Simulation summary

| crystal | symmetry | case | method | remark | result |
|---|---|---|---|---|---|
| Hg2Zn3Se5 | Cm | Fe substituting for Zn (site 1 of 3), 1 in 9 | r²SCAN+rVV10 | - | substitution energy 1.2 eV |
| trigonal TaNb₄VC₃ | No. 156 | - | TM | - | D(E) averaged from about 0.4 eV below to about 0.4 eV above E_F 0.478 states/eV per atom |
| triclinic InGa₃AlP₅ | No. 1 | neutral Al-on-Ga antisite defect (Al(Ga)) (site 2 of 3), simulation box of 40 atoms | HSE06 | - | calculated width of the largest electronic gap close to E_F 2.094 eV; calculated E_LUMO − E_HOMO 2.094 eV |
| tetragonal Mg₅La₂Sc | No. 139 | (100) face, 7.5 Å thick layer | r2SCAN | - | mean NN distance 3.103 Å; shortest nearest-neighbor distance 2.962 Å |
| monoclinic Nb₅In₂ | No. 12 | - | MACE-MPA-0 (machine-learned potential) | - | atomic volume 19 Å^3/atom |
| cubic LaMnAl₃ | No. 221 | - | r2SCAN | - | D(E) averaged from about 0.4 eV below to about 0.4 eV above E_F 0.337 states/eV per atom; Hill shear modulus 61.13 GPa; VRH-averaged elastic modulus E 149.8 GPa; single-crystal elastic constant C11 243.9 GPa; single-crystal elastic constant C12 14.32 GPa; single-crystal elastic constant C44 38.97 GPa |
| monoclinic Y₄CNSe₂ | No. 10 | neutral vacant Se site (Vac(Se)) (site 2 of 2), simulation box of 32 atoms | r²SCAN+D3(BJ) | - | D(E) averaged from about 0.4 eV below to about 0.4 eV above E_F 0.292 states/eV per atom |
| tetragonal Hg₅Se₂Te₃ | No. 119 | (100) face, 6.8 Å thick layer | PBEsol+D3(BJ) | - | ionization potential (IP) 4.9 eV |
| tetragonal SrRh₂B₂N | No. 139 | neutral vacant B site (Vac(B)), pure-element reservoirs, 30-atom supercell | HSE06 | doubtful: it includes the strain energy of another functional's geometry | energy of formation 4.6 eV |
| tetragonal Ir₂Ni | No. 139 | (001) face, 21.6 Å thick layer | WC | doubtful: it includes the strain energy of another functional's geometry | surface energy σ 3.4 J/m² |
| monoclinic Sr₂Ca₂La₄In₇Sn | No. 8 | intermediate pair configuration | optB88-vdW | - | D(E) averaged from about 0.4 eV below to about 0.4 eV above E_F 0.710 states/eV per atom |
| orthorhombic Cs₂Sb | No. 62 | - | revPBE0 | - | calculated width of the largest electronic gap close to E_F 1.538 eV; calculated E_LUMO − E_HOMO 1.538 eV |